With HSE06, we obtain for a (110) film of AuAg4 (about 9 Å thick ({210} on the underlying cubic axes), with In for the outermost Ag) a workfunction of 4.2 eV.

When V (bcc, Im-3m) is measured, the mean surface energy is 2.5 J/m². Calculations on a (10-10) slab of vanadium (V) (space group #229) (11.1 Å film) with LDA (remark: doubtful: it includes the strain energy of another functional's geometry) yield a surface energy γ of 3.0 J/m^2.

With SevenNet-0+D3(BJ) (machine-learned potential), we obtain for Mo_P (site 2 of 2) in CaN₄P₂ (space group #9) (1 in 8) a substitution energy E_sub of 1.8 eV.

With LDA, we obtain for neutral Oᵢ in PdPtTi₂ (space group #65) (32-atom cell) a DOS within ~0.4 eV of EF of 1.053 states/eV per atom.